Computed values

Formula; Symmetry; Case; Theory; Remark; Overall reaction energy per atom removed [eV]
bare monoclinic ZrO2(-111); -; reaction Zr* + 4 HCOOH(g) → Zr vacancy holding 4 H + Zr(HCOO)4(g) at a top Zr atom (originally bonded to 6 O), 1.33 nm² cell; HSE06-D3(BJ)//r2SCAN+rVV10; r2SCAN+rVV10 missed its lab check on which materials etch; -1.16
NiO in its bulk form; Fm-3m; etch reaction NiO(s) + 2 HCOOH(g) → Ni(HCOO)2(g) + H2O(g); HSE06-D3(BJ)//r2SCAN+rVV10; "only r2SCAN+rVV10 has a lab check's verdict; another spin state is close in energy"; 1.38
bare bixbyite In2O3(111) surface; -; reaction In* + 3 Htfac(g) → In vacancy holding 3 H + In(tfac)3(g) (tfac = trifluoroacetylacetonate) at a top In atom (originally bonded to 5 O), 1.78 nm² surface cell; RPBE//r2SCAN+rVV10; r2SCAN+rVV10 missed its lab check on which materials etch; -0.50
amorphous AlOF; -; reaction Al* + 3 F* + 2 H2(g) → Al vacancy + AlH2F(g) + 2 HF(g) at a top Al atom (originally bonded to 4 F and 2 O), 1.39 nm² cell of a rebuilt version of the surface; HSE06-D3(BJ)//r2SCAN+rVV10; "r2SCAN+rVV10 missed its lab check on which materials etch; one site of one small amorphous model"; 8.39
InF3 in its bulk form; R-3c; etch reaction InF3(s) + 2 HCl(g) → InFCl2(g) + 2 HF(g); RPBE//r2SCAN+rVV10; only r2SCAN+rVV10 has a lab check's verdict; 0.79
bulk MgF2; P42/mnm; etch reaction MgF2(s) + 2 PMe3(g) → MgF2(PMe3)2(g); ωB97M-V//r2SCAN+rVV10; only r2SCAN+rVV10 has a lab check's verdict; 2.38
amorphous ZrF4; -; reaction Zr* + 4 F* + Al(CH3)3(g) → Zr vacancy + ZrF3(CH3)(g) + AlF(CH3)2(g) at a top Zr atom (originally bonded to 6 F), 1.39 nm² cell; r2SCAN+rVV10; "this method missed its lab check on which materials etch; one site of one small amorphous model"; 3.19
β-ZrF4(100) with one added ZrF4 unit; -; reaction Zr* + 4 F* + 3 CH4(g) → ZrF(CH3)3(g) + 3 HF(g) at the added Zr atom (originally bonded to 6 F), 1.54 nm² surface cell; ωB97M-V//r2SCAN+rVV10; r2SCAN+rVV10 missed its lab check on which materials etch; 9.33
bulk molybdenum; Im-3m; etch reaction Mo(s) + 3 CO(g) → Mo(CO)3(g); rev-vdW-DF2//r2SCAN+rVV10; only r2SCAN+rVV10 has a lab check's verdict; 0.25
LiF(100); -; reaction Li* + F* + CO(g) → Li vacancy + LiF(CO)(g) at a top Li atom (originally bonded to 5 F), 1.18 nm² cell; r2SCAN+rVV10; not checked against measurements; 3.78
fluorinated m-HfO2(-111), F areal density 18.3 × 10¹⁴ cm⁻²; -; reaction Hf* + 4 F* + CH3COOH(g) → Hf vacancy + HfF3(CH3COO)(g) + HF(g) at a top Hf atom (originally bonded to already come out onto the surface, 6.3 Å from its site, and has 6 F), 1.31 nm² cell of a rebuilt version of the surface; RPBE//r2SCAN+rVV10; "r2SCAN+rVV10 missed its lab check on which materials etch; the surface has many rebuilt forms, and lower ones may exist; the surface is metastable, as it has a lower form"; 1.34
ZnCl2(100) (δ polymorph); -; reaction Zn* + 2 Cl* + HNMe2(g) → Zn vacancy + ZnCl(NMe2)(g) + HCl(g) at a top Zn atom (originally bonded to 4 Cl), 1.82 nm² surface cell; HSE06-D3(BJ)//r2SCAN+rVV10; r2SCAN+rVV10 missed its lab check on which materials etch; 3.92
α-AlF3(01-12) decorated with a single added AlF3 unit; -; reaction Al* + 3 F* + NH3(g) → AlF3(NH3)(g) at the added Al atom (originally bonded to 5 F), 1.92 nm² surface cell; rev-vdW-DF2//r2SCAN+rVV10; not checked against measurements; 1.15
(001) surface of SnF4; -; reaction Sn* + 4 F* + 3 SiCl4(g) → Sn vacancy + SnFCl3(g) + 3 SiFCl3(g) at a top Sn atom (originally bonded to 6 F), 1.65 nm² surface cell; r2SCAN+rVV10; this method missed its lab check on which materials etch; 1.80
HfF4(100) with one added HfF4 unit; -; reaction Hf* + 4 F* + HBr(g) → HfF3Br(g) + HF(g) at the added Hf atom (originally bonded to 6 F), 1.52 nm² surface cell; RPBE//r2SCAN+rVV10; r2SCAN+rVV10 missed its lab check on which materials etch; 0.09
(111) surface of CdF2; -; reaction Cd* + 2 F* + 2 CH4(g) → Cd vacancy + Cd(CH3)2(g) + 2 HF(g) at a top Cd atom (originally bonded to 7 F), 1.50 nm² surface cell; r2SCAN+rVV10; this method missed its lab check on which materials etch; 6.28
bulk Rh; Fm-3m; etch reaction Rh(s) + 2 HCl(g) + 2 PMe3(g) → RhCl2(PMe3)2(g) + H2(g); rev-vdW-DF2//r2SCAN+rVV10; only r2SCAN+rVV10 has a lab check's verdict; -1.35
MgO in its bulk form; Fm-3m; etch reaction MgO(s) + 2 HCl(g) + NH3(g) → MgCl2(NH3)(g) + H2O(g); rev-vdW-DF2//r2SCAN+rVV10; only r2SCAN+rVV10 has a lab check's verdict; 0.10
amorphous HfOF2; -; reaction Hf* + 4 F* + 3 CH4(g) → Hf vacancy + HfF(CH3)3(g) + 3 HF(g) at a top Hf atom (originally bonded to 6 F), 1.39 nm² surface cell; r2SCAN+rVV10; "this method missed its lab check on which materials etch; one site of one small amorphous model"; 10.19
(111) surface of CaF2; -; reaction Ca* + 2 F* + 2 NH3(g) → Ca vacancy + CaF2(NH3)2(g) at a top Ca atom (originally bonded to 7 F), 1.52 nm² surface cell; ωB97M-V//r2SCAN+rVV10; not checked against measurements; 4.81
fluorine-terminated bixbyite-type Y2O3(111) with a F surface density of 3.1 nm⁻²; -; reaction Y* + 3 F* + Hacac(g) → Y vacancy + YF2(acac)(g) + HF(g) at a top Y atom (originally bonded to 3 O and 3 F), 1.94 nm² surface cell; rev-vdW-DF2//r2SCAN+rVV10; r2SCAN+rVV10 missed its lab check on which materials etch; 7.12
NiCl2(10-14); -; reaction Ni* + 2 Cl* + 2 H2O(g) → Ni vacancy + Ni(OH)2(g) + 2 HCl(g) at a top Ni atom (originally bonded to 5 Cl), 1.44 nm² cell; rev-vdW-DF2//r2SCAN+rVV10; r2SCAN+rVV10 missed its lab check on which materials etch; 4.23
YF3 in its bulk form; Pnma; etch reaction YF3(s) + HCOOH(g) → YF2(HCOO)(g) + HF(g); RPBE//r2SCAN+rVV10; only r2SCAN+rVV10 has a lab check's verdict; 2.38
a-Al2O3 with an areal fluorine density of 7.2×10¹⁴ cm⁻²; -; reaction Al* + 3 F* + H2(g) → Al vacancy + AlHF2(g) + HF(g) at a top Al atom (originally bonded to 2 O and 2 F), 1.11 nm² surface cell; ωB97M-V//r2SCAN+rVV10; "r2SCAN+rVV10 missed its lab check on which materials etch; one patch of a glass that a learned potential made; the surface is metastable, as it has a lower form"; 4.67
(10-14) surface of MgCl2; -; reaction Mg* + 2 Cl* + Hacnac(g) → Mg vacancy + MgCl(acnac)(g) + HCl(g) (acnac = 4-iminopent-2-en-2-olate) at a top Mg atom (originally bonded to 5 Cl), 1.56 nm² surface cell; r2SCAN+rVV10; this method missed its lab check on which materials etch; 2.92
unmodified (10-10) surface of B4-type (wurtzite) ZnO; -; reaction Zn* + 2 Hhfac(g) → Zn vacancy holding 2 H + Zn(hfac)2(g) at a top Zn atom (originally bonded to 3 O), 1.34 nm² surface cell; r2SCAN+rVV10; "this method missed its lab check on which materials etch; a structure isn't fully relaxed"; -1.13
anatase TiO2(101) covered with 10.3 F per nm²; -; reaction Ti* + 4 F* + Al(CH3)3(g) → Ti vacancy + TiF3(CH3)(g) + AlF(CH3)2(g) at a top Ti atom (originally bonded to 4 O and 2 F), 1.16 nm² surface cell; r2SCAN+rVV10; this method missed its lab check on which materials etch; 3.53
bare (010) surface of β-Ga2O3; -; reaction Ga* + 3 HCl(g) + 2 pyridine(g) → Ga vacancy holding 3 H + GaCl3(py)2(g) (py = pyridine) at a top Ga atom (originally bonded to 3 O), 1.37 nm² surface cell; rev-vdW-DF2//r2SCAN+rVV10; "not checked against measurements; the surface is metastable, as it has a lower form"; -5.64
CuCl2 in its bulk form; C2/m; etch reaction CuCl2(s) + C2H6(g) → CuCl(C2H5)(g) + HCl(g); r2SCAN+rVV10; -; 3.39
bulk NiF2; P42/mnm; etch reaction NiF2(s) + Hhfac(g) → NiF(hfac)(g) + HF(g); r2SCAN+rVV10; -; 2.73
bulk LaF3; P-3c1; etch reaction LaF3(s) + H(Me2amd)(g) → LaF2(Me2amd)(g) + HF(g) (Me2amd = N,N'-dimethylacetamidinate); ωB97M-V//r2SCAN+rVV10; only r2SCAN+rVV10 has a lab check's verdict; 5.08
fluorinated m-ZrO2(-111), F areal density 18.0 × 10¹⁴ cm⁻²; -; reaction Zr* + 4 F* + THF(g) → Zr vacancy + ZrF4(THF)(g) at a top Zr atom (originally bonded to already come out onto the surface, 6.4 Å from its site, and has 6 F), 1.33 nm² cell of a rebuilt version of the surface; rev-vdW-DF2//r2SCAN+rVV10; "not checked against measurements; the surface has many rebuilt forms, and lower ones may exist; the surface is metastable, as it has a lower form"; 1.12